First-principles data

compound, symmetry, theory, resistivity at 300 K of a square wire 8 nm wide [μΩ cm]
SrHf2N3, No. 164, PBEsol, 37.7
HfBeB, No. 194, PBEsol, 22.0